Computed values

Crystal & Functional & Work of separation [J/m²] & Shortest distance across [Å] & Interface dipole [eV] \\
\hline
Fd-3m Si(110)/Pbcn CaNb$_{2}$O$_{6}$(100) junction, lattice match 2 & r²SCAN+rVV10 & 1.12 & 1.68 & 4.80 \\